{"compound": "AlGaP2", "space_group": "P-4m2", "system": "-1% equibiaxial strain in (001)", "method": "PBEsol", "me* [m_0]": 0.42}
{"compound": "2H delafossite AgCoO2", "method": "GLLB-SC", "me* [m_0]": 0.62}